According to transition-state theory on r2SCAN+rVV10 (no better than guessing on published processes), the initial uptake of SiH3Cl with no inhibitor on bare Ge(100), with buckled dimers (p(2×2)) versus amorphous SiO2 with 4.1 OH per nm² (precursor at 10 Pa) (remark: this method missed its lab check on sticking probabilities; first steps on ideal surfaces, not a film's selectivity; one patch of a glass that a learned potential made; the limits are for a further step that takes 1 s or no time; the slab has a lower form; this approach missed its lab check on selectivity) has a lower bound on log10 of the uptake rate on bare germanium relative to SiO2 at 400 °C of 3.2, a lower bound on log10 of the uptake rate on bare germanium relative to SiO2 at 500 °C of 1.4, a lower bound on log10 of the uptake rate on bare germanium relative to SiO2 at 600 °C of 0.0, an upper bound on log10 of the ratio of the uptake rate on bare Ge to that on SiO2 at 400 °C of 4.7, an upper bound on log10 of the ratio of the uptake rate on bare Ge to that on SiO2 at 500 °C of 4.1 and an upper bound on log10 of the ratio of the uptake rate on bare Ge to that on SiO2 at 600 °C of 3.7.